Simulation summary

1. BaEr2Si3O10 (space group P21/m): r2SCAN compression modulus 106 GPa
2. Ni(HSeO3)2·4H2O (space group C2/c): r2SCAN+U+rVV10 hole mass 8° off the c-axis 6.3 m₀, hole effective mass mh* at 8° from the (100) normal 16 m₀, hole effective mass along [010] 37 m₀